DFT results

Task: estimate the rev-vdW-DF2 on r2SCAN+rVV10 geometries result for one N2 molecule on free-standing graphene with a divacancy whose 4 rim atoms are replaced by O (remark: r2SCAN+rVV10 missed its lab check on the few such cases measured; partly strain, at r2SCAN+rVV10's lattice constant).
Answer: permeation transition-state energy relative to the gas phase 4.49 eV and diffusion barrier through the sheet, starting from the physisorption site 4.63 eV

Task: estimate the r2SCAN+rVV10 result for one H2 molecule on free-standing monolayer h-BN with a single N vacancy (the relaxed defect's two sides differ, and one is called the upper) (remark: r2SCAN+rVV10 missed its lab check on the few such cases measured; one such state, which may not be the lowest).
Answer: energy relative to the free gas (dissociated and chemisorbed) -1.57 eV